aqueous [Ca(C6H4O2)(OH)(H2O)5]⁻, distorted dodecahedral, singlet, ligand bound by 2 phenolic O; ligand, in any protonation state: catecholate by B3LYP-D4/C-PCM with no outer waters → O–H bond length for the most positively charged H 0.969 Å, zero-point vibrational energy (ZPVE) 571.2 kJ/mol, CN(Ca) 8
[WO(C7H4O3)(OH)2(H2O)] in water, distorted octahedral, singlet, ligand bound by 1 carboxyl O and 1 phenolic O; ligand, in any protonation state: salicylate by B3LYP-D4/C-PCM with no outer waters → O–H bond length for the most positively charged H 0.972 Å, zero-point vibrational energy (ZPVE) 399.5 kJ/mol, CN(W) 6
[WOF3(OH)2]²⁻(aq), octahedral, doublet by B3LYP-D4/C-PCM with no outer waters → O–H bond length for the most positively charged H 0.970 Å, zero-point vibrational energy (ZPVE) 90.0 kJ/mol, CN(W) 6